Relaxed structures from a DFT study of gaseous PdMe2(PMe3); name: dimethyl(trimethylphosphine)palladium

They can include metastable forms and fragments. An ion may have rearranged or come apart. Learned potentials proposed many of the starting structures.

The neutral form of PdMe2(PMe3) (5 C, 15 H, 1 P and 1 Pd atoms, singlet), relaxed in ωB97X-D3(BJ):
22
pbc="F F F"
Pd -0.058 1.106 1.013
C 0.814 1.945 -0.594
H 1.323 2.89 -0.367
H 1.543 1.234 -1.017
H 0.013 2.133 -1.328
C 0.141 2.907 1.927
H -0.348 3.74 1.395
H 1.191 3.185 2.118
H -0.367 2.778 2.907
C 1.295 -1.847 -0.305
P -0.274 -0.954 -0.05
C -0.943 -0.862 -1.742
C -1.326 -2.237 0.713
H 1.15 -2.78 -0.87
H 1.994 -1.197 -0.851
H 1.744 -2.078 0.672
H -0.315 -0.185 -2.338
H -0.972 -1.851 -2.225
H -1.958 -0.442 -1.707
H -0.948 -2.47 1.72
H -1.344 -3.161 0.115
H -2.353 -1.854 0.814

The cation of PdMe2(PMe3) (5 C, 15 H, 1 P and 1 Pd atoms, charge +1, doublet), relaxed in ωB97X-D3(BJ):
22
pbc="F F F"
Pd 0.1 0.603 0.58
C 0.065 3.956 0.036
H 0.92 4.611 -0.185
H -0.176 3.399 -0.883
H -0.797 4.596 0.275
C 0.388 3.022 1.2
H 0.631 3.557 2.13
H 1.296 2.411 0.995
H -0.505 2.41 1.488
C 1.517 -2.285 -0.485
P -0.084 -1.505 -0.183
C -0.991 -1.596 -1.743
C -0.958 -2.584 0.973
H 1.376 -3.312 -0.855
H 2.078 -1.707 -1.234
H 2.099 -2.316 0.447
H -0.473 -1.006 -2.512
H -1.062 -2.642 -2.08
H -2.005 -1.193 -1.61
H -0.42 -2.619 1.932
H -1.028 -3.603 0.563
H -1.973 -2.198 1.15

The anion of PdMe2(PMe3) (5 C, 15 H, 1 P and 1 Pd atoms, charge -1, doublet), relaxed in ωB97X-D3(BJ):
22
pbc="F F F"
Pd -1.354 0.334 -0.474
C -1.55 -1.113 1.123
H -0.736 -1.148 1.876
H -2.5 -0.915 1.652
H -1.623 -2.114 0.653
C -3.459 0.466 -0.755
H -3.893 -0.55 -0.854
H -3.925 0.929 0.139
H -3.786 1.054 -1.637
C 1.592 -1.37 -0.313
P 0.853 0.313 -0.297
C 2.055 1.16 -1.418
C 1.497 0.926 1.312
H 2.673 -1.362 -0.092
H 1.063 -1.986 0.429
H 1.425 -1.819 -1.303
H 1.843 2.24 -1.414
H 3.107 0.991 -1.124
H 1.899 0.793 -2.444
H 0.965 0.402 2.12
H 2.584 0.771 1.421
H 1.27 1.999 1.4

The neutral form of PdMe(PMe3) (4 C, 12 H, 1 P and 1 Pd atoms, doublet), relaxed in ωB97X-D3(BJ):
18
pbc="F F F"
Pd -1.059 1.404 0.263
C -2.275 3.017 0.567
H -1.723 3.96 0.396
H -2.662 3.025 1.603
H -3.138 2.991 -0.125
C 1.166 -0.521 -1.699
P 0.326 -0.432 -0.081
C -0.464 -2.075 0.019
C 1.725 -0.622 1.076
H 1.801 -1.417 -1.783
H 0.411 -0.536 -2.499
H 1.786 0.377 -1.836
H -0.917 -2.2 1.014
H -1.268 -2.137 -0.729
H 0.257 -2.889 -0.156
H 2.331 -1.513 0.845
H 2.363 0.272 1.023
H 1.339 -0.703 2.103

The cation of PdMe(PMe3) (4 C, 12 H, 1 P and 1 Pd atoms, charge +1, singlet), relaxed in ωB97X-D3(BJ):
18
pbc="F F F"
Pd -1.689 -1.35 -0.213
C -2.448 0.262 0.654
H -3.351 -0.19 1.105
H -2.713 0.985 -0.131
H -1.842 0.735 1.438
C 0.267 1.349 -0.888
P 0.249 -0.311 -0.19
C 1.369 -1.302 -1.205
C 1.01 -0.202 1.44
H -0.147 1.328 -1.906
H 1.302 1.721 -0.923
H -0.337 2.028 -0.271
H 1.445 -2.323 -0.803
H 2.372 -0.845 -1.201
H 1.002 -1.346 -2.24
H 2.019 0.231 1.348
H 1.084 -1.205 1.884
H 0.406 0.434 2.102

The anion of PdMe(PMe3) (4 C, 12 H, 1 P and 1 Pd atoms, charge -1, singlet), relaxed in ωB97X-D3(BJ):
18
pbc="F F F"
Pd -1.26 1.128 0.105
C -2.853 2.56 0.239
H -3.693 2.195 0.868
H -3.283 2.804 -0.755
H -2.517 3.521 0.684
C 1.34 -0.406 -1.579
P 0.337 -0.304 -0.028
C -0.038 -2.106 0.149
C 1.739 -0.218 1.174
H 2.131 -1.177 -1.53
H 0.667 -0.625 -2.421
H 1.799 0.577 -1.768
H -0.513 -2.273 1.128
H -0.766 -2.393 -0.626
H 0.861 -2.743 0.063
H 2.499 -1.003 1.007
H 2.213 0.773 1.095
H 1.336 -0.311 2.194
